Compound & Space group & System & Method & Near-Fermi-level density of states (DOS, window half-width ≈ 0.4 eV) [states/eV per atom] \\
\hline
La2Cu3Si & P6_3/mmc, #194 & neutral Cu vacancy, 36-atom cell & LDA & 0.466 \\